First-principles data

When Ba2HI2Cl in P-4m2 is calculated with r2SCAN+rVV10, the average Bader charge of Ba is 1.53 e, the average Bader charge of H is -0.72 e, the average Bader charge of I is -0.76 e and the average Bader charge of Cl is -0.81 e.